TcRa3O6 in C2/m
functional: HSE06
theoretical band gap: 1.32 eV

high quartz (silicon(IV) oxide)
functional: HSE06
theoretical band gap: 7.50 eV
lab value: SiO2 (quartz, P3121): band gap = 9.0 eV (approximate)

ferrous fluoroborate (Fe(BF4)2) in C2/m
functional: HSE06
theoretical band gap: 4.38 eV

PbRbAs in P63mc
functional: r²SCAN+rVV10
theoretical band gap: 0.57 eV

TiMnCo2Pt2Al2 in P-4m2
functional: r2SCAN
theoretical band gap: 0.00 eV

PaSc2Rb3Te6 in C2/m
functional: HSE06
theoretical band gap: 0.00 eV

Ag2BiGaS4 in Pmn21
functional: HSE06
theoretical band gap: 1.91 eV

MgAu4Zn2Al in R-3m
functional: r2SCAN
theoretical band gap: 0.00 eV